Relaxed structures from a DFT study of a Ga vacancy near the interface of Al2O3 on As-terminated In0.5Ga0.5As(001)

They can include metastable forms and reference structures, such as a clean host or a free molecule. Learned potentials proposed many of the starting structures, and made any amorphous part.

A periodic cell (Al58As56Ga23H4In24O81, net moment 1 μB), relaxed in r2SCAN:
246
Lattice="11.849 0 0 0 11.7451 0 -0.5169 -0.4714 31.2563" pbc="T T T"
As 0.961 0.746 0.242
As 7.944 2.068 0.222
As 4.157 4.718 0.205
As 8.15 7.752 0.266
As 10.71 4.877 0.414
H 5.268 5.745 0.357
As 0.73 6.545 0.499
As 3.512 9.372 0.637
As 9.642 9.714 0.633
In 0.009 2.785 1.572
In 5.837 8.739 1.565
Ga 2.698 11.489 1.612
Ga 8.564 0.024 1.745
In 5.765 2.967 1.692
Ga 2.676 5.741 1.917
Ga 9.056 5.967 1.874
In 11.74 8.645 1.895
As 4.161 1.326 3.023
As 10.135 1.409 3.11
As 7.444 4.438 3.12
As 4.246 7.21 3.2
As 7.309 10.192 3.218
As 1.478 4.139 3.312
As 1.453 10.157 3.321
As 10.196 7.312 3.526
Ga 8.756 2.857 4.589
In 5.725 -0.05 4.652
Ga 2.917 2.75 4.694
In 5.789 5.744 4.718
Ga 2.872 8.664 4.695
In 11.65 11.655 4.683
In -0.06 5.678 4.795
Ga 8.719 8.783 4.785
As 1.492 1.323 6.145
As 7.399 1.384 6.097
As 4.25 4.219 6.19
As 10.1 4.25 6.171
As 1.528 7.208 6.193
As 7.371 7.252 6.185
As 4.205 10.176 6.153
As 10.111 10.21 6.225
Ga 8.748 -0.055 7.634
In -0.092 2.813 7.627
Ga 2.874 5.72 7.634
Ga 8.778 5.785 7.627
In -0.1 8.694 7.647
Ga 2.842 11.613 7.636
In 5.857 2.792 7.683
In 5.798 8.727 7.662
As 4.239 1.307 9.124
As 10.147 1.361 9.101
As 1.49 4.286 9.1
As 7.441 4.319 9.113
As 4.216 7.21 9.079
As 10.157 7.218 9.128
As 1.496 10.168 9.122
As 7.421 10.197 9.113
In -0.096 -0.092 10.587
In 5.829 -0.144 10.645
Ga 2.908 2.851 10.564
Ga 8.844 2.877 10.562
In 5.748 5.708 10.581
In -0.039 5.8 10.641
Ga 2.79 8.594 10.569
Ga 8.796 8.729 10.579
As 1.486 1.42 12.026
As 7.46 1.428 12.013
As 7.382 7.224 11.997
As 4.242 10.024 12.033
As 10.22 4.249 12.102
As 4.122 4.358 12.081
As 1.661 7.09 12.128
As 10.206 10.161 12.077
Ga 2.864 -0.157 13.33
Ga 8.764 5.76 13.404
Ga 8.911 0.053 13.482
In 5.785 2.87 13.47
In -0.031 8.561 13.499
In 5.927 8.709 13.592
In 0.077 2.936 13.701
As 4.138 1.309 14.802
As 10.065 7.141 14.925
As 1.508 10.22 14.859
As 7.533 10.368 14.876
As 7.418 4.352 15.013
As 10.275 1.413 15.124
As 1.654 4.307 15.304
As 4.696 7.512 15.749
In 5.759 -0.034 16.299
Ga 8.854 8.845 16.288
Ga 2.612 2.36 16.483
Ga 8.829 2.943 16.471
In 5.379 5.122 16.486
In -0.218 5.704 16.511
Ga 2.824 9.109 16.629
In -0.107 11.472 16.598
As 6.37 8.261 17.438
As 0.739 7.979 17.615
H 8.524 0.354 17.736
As 7.437 1.408 17.754
As 2.094 0.401 17.884
As 4.483 3.141 17.914
As 10.618 9.475 17.989
As 4.668 10.062 18.035
As 9.968 4.538 18.247
H 1.008 7.722 19.085
Al 2.921 3.922 19.459
O 1.338 4.659 19.729
O 6.798 5.889 19.733
O 9.549 -0.268 19.756
Al -0.226 3.721 19.855
Al 8.562 5.685 19.941
Al 6.814 7.802 19.872
O -0.032 1.933 19.953
Al 1.553 1.029 20.143
O 6.896 9.562 20.129
Al 7.441 1.732 20.193
O 8.684 7.46 20.364
O 4.373 0.38 20.477
Al 10.374 1.016 20.502
O 9.113 2.309 20.52
O 3.757 5.163 20.503
Al 8.252 10.64 20.496
Al 5.494 10.802 20.502
Al 4.459 2.02 20.742
O 2.658 2.514 20.704
O 6.088 2.802 20.698
Al 5.419 5.714 20.836
O 7.026 0.136 20.855
Al 2.066 5.844 21.018
O 5.384 7.479 21.048
O 1.072 -0.128 21.331
O 2.576 7.513 21.393
O 11.098 3.855 21.58
O 8.675 4.938 21.57
O 0.329 6.379 21.585
Al 9.774 8.23 21.628
O 11.477 8.875 21.844
O 9.055 9.851 21.867
Al 9.298 3.312 22.005
Al 4.095 8.295 21.995
O 4.692 9.996 21.972
O 10.455 0.714 22.282
O 6.198 5.128 22.365
Al 1.022 7.834 22.39
Al 0.589 10.376 22.391
O 4.385 2.705 22.479
Al 6.152 3.325 22.454
O 1.947 4.763 22.476
O 7.761 2.528 22.628
Al 0.146 4.975 22.618
Al 2.664 3.189 22.713
Al 7.878 5.887 22.897
O 9.237 7.144 22.959
O 1.872 9.371 23.037
Al 9.684 10.823 23.209
Al 11.368 1.823 23.335
O 1.186 2.429 23.3
Al 4.754 10.972 23.52
O 5.85 0.746 23.719
O 10.058 2.982 23.665
O 4.061 7.693 23.699
O 11.353 10.702 23.831
O 8.424 0.002 23.997
Al 7.434 1.466 24.005
O 3.495 0.509 24.085
O 1.198 7.26 24.082
O 7.051 7.04 24.211
O 6.091 3.146 24.301
O 11.404 5.15 24.302
O 6.088 10.001 24.337
Al 4.598 1.936 24.412
O 8.278 4.841 24.359
O 9.01 9.414 24.509
O 3.182 3.286 24.598
Al 8.776 7.691 24.606
Al 2.542 8.542 24.553
Al 5.354 7.163 24.766
O 3.723 9.955 24.816
Al 9.92 4.28 24.886
Al 7.668 10.424 24.939
O -0.069 1.382 25.012
Al 6.654 4.616 25.103
Al 1.489 2.384 25.194
O 5.087 5.459 25.254
Al 0.794 6.032 25.317
Al -0.17 -0.307 25.4
Al 2.985 -0.308 25.64
O 7.865 1.647 25.796
Al 3.575 4.594 25.794
O 2.461 5.888 25.929
O 9.546 6.941 25.94
O 1.323 10.728 25.931
Al 5.272 9.833 25.956
O 4.909 1.963 26.241
O 0.947 3.693 26.216
O 2.426 1.293 26.259
O 5.291 8.073 26.292
O 2.207 8.422 26.313
O 9.826 3.438 26.434
O 10.278 0.011 26.476
Al 9.495 1.644 26.588
O 7.066 10.228 26.575
O 6.802 4.077 26.747
Al 6.524 2.313 26.753
O 4.379 11.099 26.849
O 0.277 6.678 26.891
Al 10.57 7.517 27.227
O 11.122 9.221 27.252
Al 1.115 9.538 27.338
O 3.478 3.836 27.437
Al 3.468 2.016 27.518
Al 2.119 6.962 27.465
Al 1.077 3.644 27.961
Al 5.183 7.599 28.029
Al 10.59 10.79 27.982
O 3.812 6.507 28.236
Al 7.654 9.995 28.239
Al 9.665 3.687 28.285
Al 6.736 4.83 28.344
O 9.35 1.912 28.358
O 6.868 1.998 28.415
O 6.567 6.565 28.421
O 8.381 8.445 28.355
O 0.426 11.106 28.376
O 1.818 2.111 28.593
Al 4.72 11.197 28.618
O 11.325 4.082 28.67
O 1.659 5.268 28.696
O 1.751 8.423 28.657
O 9.014 11.09 28.707
O 8.443 4.89 28.763
O 10.323 6.735 28.826
O 4.68 9.141 28.756
O 4.423 1.317 28.883
Al 3.591 4.872 28.965
O 6.514 11.153 28.992
Al 8.425 6.846 29.094
Al 7.97 0.783 29.193
O 5.398 4.073 29.195
O 2.942 11.014 29.153
Al 1.525 0.44 29.335
Al -0.116 5.702 29.367
Al 3.042 9.255 29.573
Al 5.64 2.332 29.69
H 9.554 9.431 30.459

A periodic cell (Al58As56Ga23H4In24O81, net moment 1 μB), relaxed in r2SCAN:
246
Lattice="11.849 0 0 0 11.7451 0 -0.5169 -0.4714 31.2563" pbc="T T T"
As 7.946 2.084 0.225
As 4.171 4.754 0.228
As 0.959 0.769 0.251
As 8.153 7.78 0.278
As 10.745 4.939 0.438
H 5.283 5.783 0.362
As 0.769 6.603 0.533
As 9.646 9.742 0.648
As 3.515 9.405 0.656
In 0.02 2.819 1.578
In 5.845 8.773 1.582
Ga 2.702 11.527 1.624
In 5.772 3.007 1.713
Ga 8.572 0.054 1.767
Ga 9.065 6.013 1.889
In 11.754 8.704 1.922
Ga 2.698 5.773 1.952
As 4.158 1.367 3.043
As 10.145 1.45 3.127
As 7.452 4.483 3.138
As 4.256 7.261 3.227
As 7.318 10.222 3.242
As 1.489 4.158 3.333
As 1.458 10.227 3.352
As 10.215 7.35 3.536
Ga 8.762 2.899 4.6
In 5.724 -0.01 4.66
In 11.667 -0.011 4.737
Ga 2.91 2.767 4.742
In 5.797 5.794 4.743
Ga 2.869 8.717 4.712
In -0.04 5.715 4.801
Ga 8.752 8.822 4.801
As 7.399 1.426 6.095
As 4.229 4.275 6.206
As 10.117 4.296 6.177
As 1.526 7.263 6.202
As 7.404 7.295 6.199
As 4.176 10.249 6.171
As 10.143 10.244 6.25
As 1.483 1.382 6.265
Ga 8.766 -0.007 7.618
Ga 2.858 5.783 7.647
Ga 8.811 5.817 7.642
In 5.824 8.821 7.611
In 5.837 2.83 7.664
In -0.102 2.932 7.726
In -0.072 8.737 7.704
Ga 2.816 11.602 7.753
As 4.315 7.221 9.008
As 4.178 1.43 9.145
As 10.172 1.365 9.113
As 7.491 4.294 9.078
As 7.394 10.292 9.084
As 1.409 4.527 9.229
As 10.152 7.281 9.168
As 1.576 10.033 9.287
In 5.886 5.768 10.488
Ga 8.729 8.788 10.537
In -0.074 -0.121 10.583
In 5.839 0.004 10.597
Ga 8.856 2.864 10.565
Ga 2.784 2.955 10.551
Ga 3.114 8.454 10.746
In -0.099 6.032 10.942
As 1.43 1.481 12.007
As 4.15 4.483 11.98
As 7.379 7.277 11.999
As 4.331 10.16 12.004
As 10.089 10.229 12.019
As 7.393 1.534 12.058
As 10.176 4.251 12.12
As 2.675 6.472 12.604
Ga 2.815 -0.126 13.25
In 11.607 8.469 13.294
Ga 8.67 5.704 13.405
Ga 8.782 0.048 13.514
In 5.714 2.93 13.614
In 5.838 8.698 13.596
In -0.047 2.884 13.732
As 1.377 10.138 14.586
As 3.965 7.113 14.684
As 4.088 1.26 14.802
As 10.028 7.053 14.88
As 7.481 10.287 14.909
As 10.16 1.368 15.146
As 7.321 4.427 15.07
As 1.557 4.262 15.243
Ga 2.793 8.824 16.09
In 5.609 -0.227 16.322
Ga 8.81 8.717 16.28
Ga 2.632 2.415 16.474
Ga 8.691 2.911 16.494
In -0.264 5.639 16.497
In 5.392 5.632 16.499
In -0.113 11.399 16.512
As 0.752 7.918 17.421
As 6.483 7.908 17.401
H 8.399 0.293 17.723
As 4.506 3.433 17.733
As 4.555 9.554 17.723
As 2.108 0.365 17.753
As 7.288 1.326 17.758
As 10.646 9.393 17.895
As 9.934 4.496 18.25
H 1.187 7.734 18.863
Al 2.966 3.925 19.408
O 9.593 -0.284 19.716
O 1.363 4.638 19.734
Al -0.206 3.715 19.836
O 6.825 5.878 19.785
Al 6.85 7.821 19.828
O -0.034 1.925 19.906
Al 8.579 5.687 19.95
Al 1.533 0.992 20.015
O 6.891 9.604 20.104
Al 7.432 1.71 20.184
O 4.525 0.322 20.283
O 8.715 7.468 20.368
Al 10.378 1.017 20.473
O 9.102 2.294 20.512
O 2.707 2.432 20.531
O 3.775 5.141 20.532
Al 8.31 10.629 20.472
Al 4.45 1.941 20.718
O 6.062 2.756 20.697
Al 5.629 10.815 20.651
Al 5.426 5.732 20.844
O 7.128 0.131 20.966
Al 2.088 5.817 21.014
O 5.403 7.504 21.041
O 1.102 -0.14 21.264
O 2.595 7.494 21.394
O 11.116 3.823 21.572
O 8.7 4.935 21.581
O 0.345 6.366 21.581
Al 9.804 8.213 21.629
O -0.345 8.869 21.827
O 9.083 9.836 21.853
Al 9.299 3.299 21.994
Al 4.105 8.298 21.991
O 4.718 10.015 22.012
O 10.472 0.712 22.258
Al 0.619 10.379 22.349
Al 6.13 3.308 22.439
O 6.195 5.113 22.373
Al 1.044 7.829 22.372
O 4.349 2.64 22.461
O 1.948 4.742 22.483
O 7.756 2.54 22.635
Al 0.145 4.963 22.606
Al 2.682 3.201 22.797
Al 7.882 5.877 22.896
O 9.254 7.133 22.965
O 1.904 9.377 23.016
Al 9.702 10.821 23.188
Al 11.379 1.82 23.32
O 1.21 2.398 23.316
Al 4.763 10.955 23.578
O 5.859 0.731 23.723
O 10.066 2.975 23.657
O 4.075 7.698 23.7
O 11.376 10.699 23.801
O 8.446 -0.007 23.996
Al 7.448 1.45 23.989
O 3.507 0.492 24.117
O 1.205 7.277 24.073
O 7.059 7.039 24.207
O 6.06 3.141 24.29
O 11.414 5.145 24.298
Al 4.608 1.917 24.431
O 8.275 4.833 24.364
O 6.108 9.995 24.369
Al 2.55 8.544 24.55
O 9.029 9.406 24.508
O 3.196 3.28 24.62
Al 8.786 7.683 24.606
Al 5.365 7.164 24.769
O 3.737 9.942 24.843
Al 9.922 4.274 24.878
O -0.084 1.367 25.008
Al 7.697 10.418 24.956
Al 6.646 4.602 25.095
Al 1.475 2.353 25.22
O 5.087 5.462 25.263
Al 0.787 6.06 25.302
Al -0.171 -0.328 25.383
Al 2.991 -0.325 25.669
O 7.868 1.643 25.783
Al 3.579 4.595 25.812
O 2.444 5.87 25.929
O 9.546 6.936 25.949
O 1.322 10.715 25.932
Al 5.297 9.822 25.988
O 0.939 3.652 26.242
O 2.429 1.275 26.281
O 4.915 1.946 26.254
O 5.307 8.062 26.307
O 2.209 8.41 26.313
O 9.829 3.43 26.424
O 10.278 -0.01 26.469
Al 9.505 1.631 26.571
O 7.092 10.224 26.593
O 6.798 4.067 26.743
Al 6.533 2.301 26.754
O 0.274 6.682 26.882
O 4.394 11.087 26.87
Al 10.567 7.506 27.242
O 11.124 9.211 27.265
Al 1.115 9.525 27.341
O 3.486 3.83 27.448
Al 3.472 2.01 27.535
Al 2.108 6.95 27.47
Al 1.068 3.631 27.981
Al 5.181 7.585 28.041
Al 10.598 10.785 27.983
O 3.805 6.494 28.236
O 9.355 1.899 28.342
Al 9.663 3.676 28.267
Al 6.734 4.818 28.344
Al 7.669 9.984 28.259
O 6.876 1.985 28.415
O 6.567 6.554 28.438
O 8.392 8.431 28.367
O 0.432 11.102 28.381
O 1.829 2.106 28.612
Al 4.728 11.191 28.639
O 11.315 4.06 28.689
O 1.647 5.252 28.715
O 1.755 8.417 28.661
O 9.026 11.083 28.72
O 8.442 4.873 28.766
O 10.327 6.717 28.841
O 4.681 9.127 28.771
O 4.431 1.31 28.898
Al 3.585 4.865 28.978
O 6.523 11.14 29.01
Al 8.428 6.833 29.108
Al 7.983 0.778 29.197
O 5.401 4.061 29.204
O 2.947 11.009 29.163
Al 1.529 0.434 29.345
Al -0.138 5.669 29.421
Al 3.04 9.251 29.583
Al 5.654 2.323 29.695
H 9.561 9.46 30.475

A periodic cell (Al58As56Ga23H4In24O81, charge +1), relaxed in r2SCAN:
246
Lattice="11.849 0 0 0 11.7451 0 -0.5169 -0.4714 31.2563" pbc="T T T"
As 0.929 0.771 0.246
As 7.948 2.092 0.239
As 4.153 4.763 0.231
As 8.127 7.779 0.27
As 10.695 4.922 0.427
H 5.265 5.79 0.38
As 0.72 6.584 0.514
As 9.615 9.742 0.64
As 3.487 9.399 0.653
In -0.014 2.821 1.567
In 5.819 8.777 1.561
Ga 2.674 11.524 1.608
In 5.748 3.001 1.689
Ga 8.544 0.053 1.75
Ga 2.658 5.788 1.927
Ga 9.031 6.005 1.877
In 11.719 8.687 1.89
As 4.133 1.368 3.015
As 10.108 1.449 3.109
As 7.419 4.475 3.116
As 4.22 7.263 3.205
As 7.278 10.231 3.221
As 1.447 4.186 3.31
As 1.426 10.2 3.316
As 10.17 7.357 3.52
In 5.692 -0.003 4.641
Ga 8.721 2.896 4.578
In 11.622 -0.049 4.667
Ga 2.884 2.792 4.673
In 5.759 5.786 4.697
Ga 2.841 8.716 4.687
In 11.756 5.726 4.783
Ga 8.693 8.825 4.77
As 1.456 1.373 6.126
As 7.354 1.436 6.094
As 4.207 4.272 6.166
As 10.062 4.298 6.154
As 1.48 7.277 6.185
As 7.34 7.293 6.164
As 4.155 10.245 6.15
As 10.077 10.259 6.208
Ga 2.796 -0.059 7.629
Ga 8.714 -0.008 7.603
In 11.707 2.847 7.59
Ga 2.82 5.768 7.58
Ga 8.73 5.821 7.597
In 5.771 8.792 7.607
In 11.715 8.772 7.64
In 5.799 2.851 7.659
As 4.171 7.264 9.007
As 4.164 1.403 9.133
As 10.107 1.405 9.082
As 1.444 4.332 9.061
As 7.402 4.349 9.099
As 10.102 7.279 9.085
As 1.427 10.284 9.139
As 7.37 10.263 9.074
Ga 2.858 8.753 10.448
Ga 8.784 2.876 10.542
In 11.644 5.73 10.536
In 5.778 5.86 10.483
Ga 8.75 8.801 10.518
In 5.806 -0.039 10.588
Ga 2.768 2.882 10.563
In -0.131 0.059 10.652
As 1.453 7.279 11.883
As 7.351 7.311 11.942
As 7.403 1.473 12.04
As 4.21 4.367 11.991
As 4.199 10.159 11.952
As 10.127 10.242 12.018
As 10.143 4.24 12.093
As 1.372 1.635 12.191
Ga 2.752 -0.104 13.266
Ga 8.66 5.757 13.32
As 2.601 5.682 13.377
Ga 8.828 0.043 13.496
In -0.198 8.655 13.456
In 5.803 8.735 13.489
In 5.82 2.912 13.583
In -0.106 3.172 14
As 4.229 1.167 14.736
As 4.047 7.119 14.744
As 1.427 10.233 14.739
As 9.982 7.112 14.797
As 7.515 10.242 14.861
As 7.41 4.409 15.04
As 10.174 1.368 15.205
In 11.544 5.392 16.075
Ga 2.795 8.772 16.154
Ga 8.803 8.675 16.291
In 5.722 11.431 16.338
In 5.537 5.686 16.408
Ga 8.725 2.914 16.572
In -0.131 11.368 16.569
Ga 3.13 1.906 16.723
As 0.756 7.659 17.23
As 6.552 7.905 17.447
As 4.482 3.586 17.697
As 4.595 9.51 17.746
H 8.395 0.333 17.794
As 7.267 1.349 17.799
As 2.092 0.139 17.92
As 10.726 9.231 17.862
As 9.994 4.53 18.206
H 1.155 7.332 18.657
Al 2.98 3.933 19.432
O 9.658 11.427 19.704
Al -0.191 3.718 19.84
O 1.381 4.636 19.756
O 6.847 5.874 19.795
O -0.009 1.923 19.91
Al 8.606 5.682 19.947
Al 6.89 7.82 19.869
Al 1.554 1.003 20.088
O 6.927 9.606 20.123
Al 7.432 1.725 20.236
O 4.568 0.305 20.317
O 8.743 7.463 20.378
Al 10.397 1.01 20.476
O 9.12 2.289 20.508
O 2.753 2.413 20.46
O 3.797 5.144 20.539
Al 8.356 10.629 20.474
O 6.036 2.754 20.718
Al 5.678 10.809 20.699
Al 4.448 1.907 20.793
Al 5.448 5.735 20.857
O 7.178 0.129 20.986
Al 2.106 5.825 21.028
O 5.431 7.507 21.057
O 1.129 -0.103 21.351
O 2.617 7.499 21.403
O 11.132 3.829 21.573
O 8.717 4.93 21.579
O 0.361 6.373 21.588
Al 9.834 8.208 21.644
O -0.32 8.874 21.841
O 9.111 9.832 21.859
Al 9.318 3.295 21.999
Al 4.126 8.296 22.012
O 4.746 10.009 22.038
O 10.484 0.717 22.263
O 6.21 5.114 22.383
Al 1.066 7.833 22.385
Al 0.634 10.38 22.389
O 4.327 2.654 22.492
Al 6.13 3.315 22.459
O 1.967 4.765 22.504
O 7.759 2.536 22.619
Al 0.155 4.97 22.616
Al 2.701 3.258 22.914
Al 7.902 5.873 22.904
O 9.272 7.13 22.973
O 1.925 9.376 23.034
Al 9.708 10.811 23.207
Al 11.395 1.817 23.333
O 1.222 2.43 23.354
Al 4.773 10.956 23.601
O 5.867 0.742 23.715
O 10.077 2.975 23.662
O 4.091 7.695 23.716
O 11.379 10.696 23.822
O 8.456 -0.002 24.004
Al 7.46 1.454 23.993
O 3.521 0.495 24.143
O 1.218 7.277 24.084
O 7.073 7.041 24.209
O 6.073 3.143 24.299
O 11.425 5.145 24.308
O 8.287 4.828 24.369
O 6.121 10.01 24.391
Al 4.625 1.912 24.464
O 9.035 9.411 24.512
Al 8.795 7.687 24.611
Al 2.566 8.542 24.568
O 3.221 3.294 24.675
Al 5.385 7.17 24.785
Al 9.935 4.272 24.889
O 3.75 9.942 24.861
O -0.075 1.358 25.018
Al 7.71 10.429 24.977
Al 6.662 4.603 25.111
Al 1.466 2.347 25.264
O 5.106 5.468 25.282
Al 0.793 6.067 25.318
Al -0.169 -0.334 25.405
Al 3 -0.327 25.691
O 7.877 1.645 25.789
Al 3.603 4.614 25.856
O 2.448 5.87 25.946
O 1.331 10.714 25.941
O 9.554 6.938 25.951
Al 5.311 9.829 26.009
O 2.438 1.274 26.305
O 4.929 1.944 26.276
O 0.936 3.651 26.271
O 5.324 8.069 26.32
O 2.219 8.409 26.327
O 9.838 3.431 26.436
O 10.28 -0.006 26.484
Al 9.51 1.635 26.589
O 7.104 10.237 26.612
Al 6.547 2.299 26.771
O 6.807 4.064 26.757
O 0.275 6.686 26.898
O 4.403 11.091 26.889
Al 10.565 7.518 27.245
O 11.128 9.219 27.266
Al 1.12 9.524 27.351
O 3.499 3.832 27.476
Al 2.116 6.951 27.486
Al 3.481 2.013 27.56
Al 1.076 3.636 28.007
Al 10.603 10.789 28
Al 5.192 7.59 28.053
O 3.818 6.496 28.243
Al 9.673 3.681 28.286
Al 7.676 9.99 28.278
O 9.365 1.904 28.359
O 6.888 1.986 28.431
Al 6.743 4.82 28.357
O 6.576 6.556 28.441
O 8.399 8.436 28.368
O 0.441 11.102 28.387
O 1.837 2.111 28.633
O 11.324 4.074 28.706
O 1.657 5.269 28.718
O 1.755 8.417 28.671
O 9.034 11.087 28.739
Al 4.736 11.194 28.658
O 8.451 4.88 28.771
O 10.325 6.729 28.841
O 4.685 9.13 28.783
O 4.441 1.313 28.918
Al 3.599 4.873 28.998
O 6.53 11.142 29.032
Al 8.429 6.837 29.107
Al 7.993 0.782 29.216
O 5.414 4.066 29.224
O 2.952 11.014 29.175
Al 1.531 0.436 29.356
Al -0.124 5.698 29.393
Al 3.042 9.254 29.587
Al 5.665 2.328 29.707
H 9.528 9.46 30.468

A periodic cell (Al58As56Ga23H4In24O81, charge +1), relaxed in r2SCAN:
246
Lattice="11.849 0 0 0 11.7451 0 -0.5169 -0.4714 31.2563" pbc="T T T"
As 0.915 0.774 0.24
As 7.937 2.097 0.246
As 4.144 4.768 0.239
As 8.111 7.785 0.273
As 10.672 4.928 0.436
H 5.252 5.797 0.399
As 0.694 6.595 0.524
As 3.458 9.406 0.662
As 9.595 9.748 0.655
In 11.814 2.819 1.564
In 5.792 8.779 1.566
Ga 2.649 11.532 1.619
In 5.732 3.009 1.709
Ga 8.527 0.061 1.764
Ga 2.632 5.793 1.929
Ga 9.007 6.012 1.889
In 11.694 8.7 1.919
As 4.103 1.379 3.036
As 10.09 1.461 3.125
As 7.395 4.485 3.147
As 4.19 7.267 3.215
As 7.25 10.235 3.224
As 1.418 4.186 3.31
As 1.397 10.229 3.347
As 10.141 7.359 3.541
In 5.663 -0.006 4.648
Ga 8.705 2.904 4.603
In 11.602 -0.004 4.717
Ga 2.854 2.815 4.693
In 5.714 5.791 4.723
Ga 2.806 8.719 4.696
In 11.715 5.704 4.794
Ga 8.655 8.833 4.781
As 7.322 1.439 6.094
As 1.398 1.473 6.192
As 4.16 4.282 6.209
As 10.023 4.308 6.208
As 1.456 7.248 6.181
As 7.301 7.295 6.186
As 4.118 10.247 6.162
As 10.044 10.265 6.211
Ga 2.767 -0.006 7.598
Ga 8.678 -0.002 7.601
Ga 2.747 5.753 7.636
In 11.625 8.682 7.601
In 5.733 8.79 7.629
In 5.774 2.847 7.666
In 11.696 2.98 7.745
Ga 8.68 5.825 7.652
As 1.358 10.261 9.015
As 4.125 1.419 9.136
As 10.073 1.409 9.074
As 7.317 4.352 9.145
As 4.156 7.2 9.076
As 10.062 7.247 9.134
As 7.323 10.273 9.077
As 1.365 4.533 9.299
Ga 3.052 9.017 10.184
Ga 8.773 2.901 10.535
Ga 8.693 8.785 10.505
In 11.617 -0.072 10.576
In 5.785 -0.016 10.594
Ga 2.733 2.899 10.573
In 5.71 5.792 10.662
In -0.102 6.189 10.937
As 1.394 1.397 12
As 7.434 1.442 12.024
As 10.17 4.29 12.019
As 7.384 7.232 12.013
As 4.234 10.093 11.982
As 10.104 10.134 12.027
As 4.156 4.221 12.166
In -0.092 8.279 13.027
Ga 2.748 11.541 13.287
Ga 8.696 5.649 13.422
Ga 8.789 -0.058 13.463
As 2.538 5.587 13.505
In -0.182 2.791 13.586
In 5.852 2.768 13.633
In 5.769 8.57 13.559
As 1.361 9.983 14.557
As 4.164 1.136 14.765
As 10.065 7.105 14.775
As 4.027 6.954 14.913
As 7.432 10.217 14.858
As 10.15 1.291 15.126
As 7.377 4.354 15.081
As 1.444 4.098 15.232
Ga 2.811 8.771 16.14
Ga 8.832 8.702 16.229
Ga 2.852 2.335 16.448
In -0.076 11.329 16.439
In 5.647 11.448 16.365
Ga 8.73 2.849 16.505
In 11.523 5.743 16.464
In 5.568 5.601 16.602
As 6.592 7.895 17.444
As 0.761 7.923 17.462
H 8.434 0.241 17.748
As 2.1 0.375 17.702
As 4.607 9.475 17.744
As 7.325 1.278 17.783
As 4.59 3.427 17.756
As 10.637 9.395 17.875
As 9.996 4.465 18.235
H 1.126 7.669 18.911
Al 3.018 3.916 19.408
O 9.643 -0.283 19.728
O 1.417 4.636 19.732
O 6.876 5.873 19.8
O 0.007 1.925 19.901
Al -0.148 3.712 19.852
Al 6.912 7.824 19.865
Al 1.566 0.984 19.99
Al 8.631 5.686 19.958
O 6.94 9.608 20.131
Al 7.468 1.706 20.218
O 4.584 0.3 20.286
O 2.757 2.394 20.441
O 8.772 7.464 20.375
Al 10.421 1.024 20.484
O 9.14 2.303 20.514
O 3.824 5.135 20.528
Al 8.364 10.631 20.489
Al 4.474 1.914 20.735
O 6.082 2.74 20.71
Al 5.691 10.814 20.7
Al 5.472 5.731 20.855
O 7.186 0.129 21.004
Al 2.138 5.813 21.019
O 5.454 7.503 21.058
O 1.137 -0.153 21.235
O 2.644 7.49 21.398
O 11.162 3.823 21.58
O 8.746 4.936 21.587
O 0.391 6.364 21.58
Al 9.853 8.209 21.645
O -0.299 8.865 21.823
O 9.133 9.832 21.865
Al 9.336 3.298 22.007
Al 4.148 8.296 22.007
O 4.761 10.012 22.037
O 10.516 0.729 22.268
Al 0.656 10.381 22.344
Al 6.15 3.303 22.448
O 6.232 5.107 22.38
Al 1.09 7.831 22.371
O 4.352 2.647 22.46
O 1.991 4.75 22.492
O 7.785 2.542 22.636
Al 0.183 4.97 22.617
Al 2.724 3.236 22.89
Al 7.916 5.874 22.907
O 9.287 7.133 22.974
O 1.944 9.381 23.014
Al 9.734 10.816 23.207
Al 11.412 1.834 23.338
O 1.246 2.415 23.351
Al 4.791 10.958 23.6
O 5.886 0.739 23.725
O 10.097 2.989 23.669
O 4.108 7.7 23.714
O 11.413 10.7 23.801
O 8.48 -0.001 24.005
Al 7.479 1.453 23.996
O 3.538 0.498 24.14
O 1.237 7.283 24.074
O 7.088 7.048 24.208
O 6.081 3.143 24.295
O -0.402 5.152 24.307
O 8.3 4.833 24.375
O 6.14 10.007 24.389
Al 4.643 1.912 24.463
O 9.059 9.414 24.518
Al 8.81 7.69 24.61
Al 2.581 8.551 24.557
O 3.24 3.29 24.662
Al 5.4 7.174 24.786
Al 9.951 4.286 24.894
O 3.767 9.946 24.858
O -0.062 1.365 25.021
Al 7.729 10.43 24.975
Al 6.671 4.6 25.108
Al 1.488 2.347 25.259
O 5.119 5.471 25.279
Al 0.81 6.08 25.312
Al -0.15 -0.332 25.391
Al 3.016 -0.325 25.689
O 7.894 1.648 25.792
Al 3.615 4.612 25.846
O 2.462 5.871 25.943
O 9.569 6.936 25.949
O 1.346 10.716 25.936
Al 5.328 9.831 26.007
O 2.454 1.274 26.305
O 4.945 1.941 26.276
O 0.955 3.646 26.272
O 5.336 8.072 26.323
O 2.23 8.411 26.318
O 9.853 3.438 26.439
O 10.298 -0.006 26.477
Al 9.531 1.639 26.586
O 7.12 10.241 26.61
Al 6.562 2.299 26.772
O 6.814 4.065 26.756
O 0.291 6.69 26.896
O 4.415 11.087 26.891
Al 10.58 7.518 27.243
O 11.14 9.22 27.264
Al 1.133 9.526 27.344
O 3.514 3.835 27.472
Al 2.132 6.955 27.481
Al 3.495 2.016 27.558
Al 1.085 3.636 28.008
Al 10.618 10.792 27.994
Al 5.201 7.594 28.058
O 3.828 6.499 28.245
Al 9.683 3.685 28.286
Al 7.691 9.994 28.277
O 9.379 1.906 28.358
O 6.902 1.993 28.435
Al 6.75 4.82 28.356
O 6.585 6.557 28.443
O 8.407 8.438 28.373
O 0.456 11.103 28.384
O 1.85 2.113 28.635
O 11.334 4.076 28.713
O 1.667 5.27 28.722
O 1.77 8.421 28.665
O 9.05 11.091 28.737
Al 4.748 11.195 28.661
O 8.458 4.883 28.77
O 10.335 6.73 28.839
O 4.694 9.131 28.796
O 4.453 1.315 28.916
Al 3.609 4.874 28.996
O 6.544 11.146 29.03
Al 8.436 6.838 29.106
Al 8.006 0.786 29.216
O 5.42 4.07 29.231
O 2.965 11.02 29.185
Al 1.541 0.439 29.356
Al -0.111 5.703 29.394
Al 3.047 9.259 29.593
Al 5.675 2.33 29.708
H 9.514 9.472 30.485
